{"compound": "(001) HfCrAl4 surface", "space_group": "Pmma", "system": "film thickness 13.1 Å", "method": "HSE06", "remark": "doubtful: it includes the strain energy of another functional's geometry", "E_surf [J m-2]": 0.78}
{"compound": "(010) Ba2Se3 surface", "space_group": "P-1", "system": "film thickness 9.8 Å", "method": "HSE06", "E_surf [J m-2]": 0.38}
{"compound": "Fe4Co3Pd", "space_group": "I41/amd", "system": "(110) surface, 6.1 Å film", "method": "PET-OMat-S (machine-learned potential)", "E_surf [J m-2]": 1.98}
{"compound": "(11-20) Y3C2 surface", "space_group": "P-3m1", "system": "film thickness 3.6 Å", "method": "PBEsol", "remark": "doubtful: the cell may not be fully relaxed", "E_surf [J m-2]": 1.34}
{"compound": "(100) MgSc2Sn2 surface", "space_group": "P4/mbm", "system": "film thickness 3.7 Å", "method": "PET-MAD-S 1.6 (machine-learned potential)", "E_surf [J m-2]": 1.20}
{"compound": "(11-20) InGa3P3As surface", "space_group": "R3m", "system": "film thickness 7.9 Å", "method": "r2SCAN+D4", "E_surf [J m-2]": 0.80}
{"compound": "(110) LaCoPdSb2 surface", "space_group": "P4/nmm", "system": "film thickness 4.5 Å", "method": "HSE12s", "remark": "doubtful: it includes the strain energy of another functional's geometry", "E_surf [J m-2]": 1.02}
{"compound": "Ni2CuAl", "space_group": "I4/mmm", "system": "(100) surface, 3.7 Å film", "method": "r2SCAN+rVV10", "E_surf [J m-2]": 2.46}
{"compound": "LaZn2In", "space_group": "Pmma", "system": "(001) surface, 23.0 Å film", "method": "r²SCAN", "E_surf [J m-2]": 0.62}
{"compound": "(0001) Sr2PtSn6 surface", "space_group": "P-3m1", "system": "film thickness 12.0 Å", "method": "HSE06", "remark": "doubtful: it includes the strain energy of another functional's geometry", "E_surf [J m-2]": 0.69}
{"compound": "RhGe", "space_group": "Pnma", "system": "(001) surface, 12.9 Å film", "method": "WC", "remark": "doubtful: it includes the strain energy of another functional's geometry", "E_surf [J m-2]": 1.72}
{"compound": "(110) LaPt surface", "space_group": "Fm-3m", "system": "film thickness 12.6 Å", "method": "sX-LDA", "remark": "doubtful: it includes the strain energy of another functional's geometry", "E_surf [J m-2]": 1.13}
{"compound": "BeAg2SnS4", "space_group": "I-42m", "system": "(100) surface, 7.9 Å film", "method": "HISS", "remark": "doubtful: it includes the strain energy of another functional's geometry", "E_surf [J m-2]": 0.82}
{"compound": "(110) RhPt2Al3 surface", "space_group": "P4/mmm", "system": "film thickness 6.2 Å", "method": "r2SCAN+SOC", "E_surf [J m-2]": 1.63}
{"compound": "(001) Y5SnS4 surface", "space_group": "I4/m", "system": "film thickness 11.2 Å", "method": "PBEsol", "E_surf [J m-2]": 0.58}
{"compound": "(100) CaRhNiSi2 surface", "space_group": "I-4m2", "system": "film thickness 4.0 Å", "method": "LDA", "remark": "doubtful: it includes the strain energy of another functional's geometry", "E_surf [J m-2]": 1.71}